First-principles data

revPBE predicts that monoclinic Nb$_3$VTa$_2$C$_6$ (space group C2/m, no. 12) has a calculated energy gap of 0.00 eV.

DFT (LDA) gives triclinic NbTi$_2$N$_3$ (space group P-1, no. 2) a N(E) within ~0.4 eV of E$_F$ of 0.418 states/eV per atom.

Measurements on Sb2Se3 (Pnma) find an electron affinity of 4.15 eV. PBEsol+D3 gives a free-standing 2D crystal of orthorhombic diantimony triselenide (space group Pnma, no. 62) (4 layers thick) an electron affinity of 4.13 eV.

Experimentally, In (I4/mmm) has a mean surface energy of 0.674 J/m² (high temperature, near melting point). DFT-PBEsol gives the bct indium metal(100) surface (10.1-Å-thick slab) a γ$_{surf}$ of 0.51 J/m2.